formula  symmetry  case  theory  result
tetragonal InSn2(001) slab  I4/mmm, tetragonal  14.7-Å-thick slab  r2SCAN+rVV10+SOC  specific surface energy 0.49 J/m²
Zr4TiZn  P4/mmm  (110) surface, 8.7 Å film  DFT-LDA  electronic density of states near the Fermi level (within about 0.2 eV) 1.491 states/eV per atom